Computed values

AgTl$_3$I$_5$ (P$\bar{6}$2c)
functional: r²SCAN+rVV10 shifted to the HSE06 gap
n at 589 nm: 2.57

RuFe$_2$Br$_8$ (C2/m)
functional: r²SCAN+U+rVV10 shifted to the HSE06 gap
n at 589 nm: 2.04

Ca$_2$N$_2$I (C2/c)
functional: r²SCAN shifted to the HSE06 gap
n at 589 nm: 2.12

Fr2PdPo2 (Immm)
functional: r²SCAN+rVV10 shifted to the HSE06 gap
n at 589 nm: 2.86

ReK$_2$BrCl$_6$ (P1)
functional: r²SCAN+rVV10 shifted to the HSE06 gap
n at 589 nm: 1.50

SnCa$_4$Te$_5$ (I4/mmm)
functional: r²SCAN+rVV10 shifted to the HSE06 gap
n at 589 nm: 2.27

FeLaCsS$_3$ (P2$_1$/m)
functional: r²SCAN+rVV10 shifted to the HSE06 gap
principal refractive index at 589 nm (32° from a): 1.98
real part of the refractive index at 589 nm with the electric field 45° off the b axis: 2.21
refractive index at 589 nm for light polarized in a second direction, also 45° from b: 2.84

ZnSrF$_5$ (C2/c)
functional: r²SCAN shifted to the HSE06 gap
n at 589 nm: 2.15

NiHg$_2$Cs$_2$Br$_8$ (C2/m)
functional: r²SCAN+U+rVV10 shifted to the HSE06 gap
RI at 589 nm (along b): 1.90
n at 589 nm along the indicatrix axis 18° from the crystallographic c axis: 1.92
principal refractive index at 589 nm (35° from a): 2.14

C$_{12}$H$_{10}$N$_2$PtS$_2$ (C2/c)
functional: r²SCAN+rVV10 shifted to the HSE06 gap
n at 589 nm: 1.45

PbSbSe2F (P4/nmm)
functional: r²SCAN+rVV10 shifted to the HSE06 gap
n at 589 nm: 2.59

RhMgAsO$_6$ (P$\bar{3}$1c)
functional: r²SCAN shifted to the HSE06 gap
ordinary refractive index at 589 nm: 1.16
RI at 589 nm (along c): 2.53